We ran r2SCAN on r2SCAN+rVV10 geometries on a free-standing (110) film of 8 cation layers cut from monoclinic (P21/c) HfO2 (with 3 HCl taken up on each face per 38 Å² cell) (remark: not checked against measurements) and found that its E_surf (mean of both faces, relative to the crystal and free HCl at 0 K) is -0.15 J/m^2, its energy above the monoclinic bulk (space group P21/c), with HCl referenced to the free molecule at 0 K is -43.0 meV per cation and its adsorption energy per HCl relative to the bare film (negative if favorable) is -1.425 eV.